W at the Sb position (W(Sb)) in stibnite Sb2S3 (4c Wyckoff site, 5 S neighbors, mean distance 2.70 Å) was studied in r2SCAN+rVV10, where its Bader charge of the W atom (defect charge +3) equals 1.92 e, its Bader charge of the W atom (defect charge +2) equals 1.83 e, its Bader charge of the W atom (defect charge +1) equals 1.69 e, its Bader charge of the W atom (defect charge 0) equals 1.52 e and its Bader charge of the W atom (defect charge -2) equals 1.50 e. A defect pair of substitutional Sn and interstitial F (Sn(Si)–F(i)) in diamond cubic Si (μ_tot(q = +1) = 0 μB, μ_tot(q = 0) = 1 μB, q = +1 in a metastable atomic configuration) was studied in HISS (remark: it has rearranged away from the named sites; one charge is never the lowest (negative U); the pair isn't bound at some charges), where its mass-weighted displacement ΔQ between the charge states (+1/0) equals 2.76 amu^½ Å and its largest displacement of an atom between the charge states (+1/0) equals 0.28 Å. Within DLPNO-CCSD(T)/CBS//B3LYP-D4 plus ωB97M-V/SMD solvation, Si-H bond breaking of Si(CH3)3-H, modeling H-rich SiC or SiCO, by OH⁻ in aqueous medium (extra explicit waters: 3, etchant: 1 M, mechanism: associative) (remark: this method missed its lab check; in ωB97M-V/SMD it lies below a neighboring minimum, so is no barrier from that side) is found to have a Gibbs energy of the third transition state relative to the separated reactants (H transfer, 25 °C) of 37.6 kJ/mol. Within ωB97M-V/C-PCM//B3LYP-D4, Ti-N bond breaking by aqueous H2SO4 etchant on surface-oxidized Ti nitride (surface cluster model Ti(OH)3-NHTi(OH)3) (pathway with the new ligand coordinating to the metal first, 3 additional explicit waters, preformed etchant complex at 1 mol/L) (remark: this method missed its lab check; the change with temperature is unreliable; the metal has fewer neighbors than in many solids, so may react far more easily than its film; the metal may hold too few waters; ωB97M-V's barriers on metals are below measured ones; forms with a further bridge, which can be much lower, were left out) is found to have a log10 of the Eyring rate per bond in s⁻¹ (80 °C, 1 mol/L of preassociated etchant) of 8.7 and a log10 of the Eyring rate per bond in s⁻¹ (160 °C, 1 mol/L of preassociated etchant) of 9.7. A defect pair of P at the Si position and Y at the Hf position (P(Si)–Y(Hf)) in zircon-type HfSiO4 (ground-state configuration in each charge state) was studied in DD-r2SCAN (remark: its two charges lie on unlike sites or axes; not checked against measurements), where its transition level above valence band (0/-2) equals 6.94 eV, its pressure coefficient of the transition level's height above the valence band (0/-2) equals 23 meV/GPa and its pressure coefficient of the transition level's depth below the conduction band (0/-2) equals 1 meV/GPa. Within DD-r2SCAN, a defect pair of Cd at the In position and O at the P position (Cd(In)–O(P)) in ZB InP (ground-state configuration in each charge state) is found to have a relaxation volume (charge 0) of -15.2 Å³, a slope of the formation energy with tensile biaxial strain in the (001) plane (charge 0) of 61 meV/%, a slope of the formation energy with tensile strain under uniaxial stress along [110] (charge 0, minimum over orientations) of 14 meV/% and a slope of the formation energy with tensile strain under uniaxial stress along [110] (charge 0, maximum over orientations) of 47 meV/%. Within r2SCAN+rVV10, a Pca2_1 ZrO2 (001) slab in vacuum (6 cation layers) (polar axis along c, 1×2 cell of 53 Å² with 2 Y on Zr sites in the middle layers, 1 O vacancy, and 2 each of OH⁻ added on the positive face and H⁺ on the negative face) (remark: not checked against measurements; the doped film is only metastable; includes a rearrangement of a face; sensitive to the arrangement of H; its sign can depend on which middle layer the dopants took) is found to have a change on doping in the vacuum-level step (polarization's positive face minus polarization's negative face) of -1.39 eV. the reaction of Ni(acac)2 with SiH2I2 in the gas phase to give Ni(acac)I and SiH2IOC(CH3)(CHC(CH3)(O)) (acac: acetylacetonate) was studied in ωB97X-D3(BJ) (remark: a ground state's spin is unsure), where its Ni-O distance (reacting bond in the first reactant) equals 1.93 Å, its Ni-O Mayer bond order (reacting bond in the first reactant) equals 1.03 and its Hirshfeld charge on the Ni in the first reactant equals 0.42 e.